crystal  system  method  remark  E_seg vs. substitutional solute in bulk Cu (E_seg < 0: segregation favored) [eV]
W-doped Σ9 (221)[1-10] symmetric tilt grain boundary of fcc Cu  solute at the most compressed Cu site of the GB, 1 atom per 0.77 nm²  r2SCAN  this method missed its lab check  -0.11